First-principles data

r²SCAN+U gives CoTe2O5 (Pbcn) a shear modulus G of 34 GPa and a Young modulus of 89 GPa. DFT-r2SCAN predicts that Ag8Cd15Al8TaO32 (I-4) has a shear modulus G of 19 GPa and a Young modulus of 54 GPa. DFT-r2SCAN gives triclinic MgVO3 (P-1) a shear modulus G of 89 GPa and a Young modulus of 228 GPa. r²SCAN+rVV10 gives rhombohedral Ga7Te10 (R32) a shear modulus G of 18 GPa and a Young modulus of 43 GPa. r²SCAN+rVV10 predicts that orthorhombic SrLaO2(O2) (Amm2) has a shear modulus G of 31 GPa and a Young modulus of 77 GPa. r²SCAN+U gives BaSrFe4O8 (P-31m) a shear modulus G of 35 GPa and a Young modulus of 93 GPa. r²SCAN+rVV10 predicts that monoclinic Cs2WO4 (C2/m) has a shear modulus G of 9 GPa and a Young modulus of 25 GPa. DFT-r2SCAN gives tetragonal ZrAl2Si (I4/mmm) a shear modulus G of 78 GPa and a Young modulus of 192 GPa.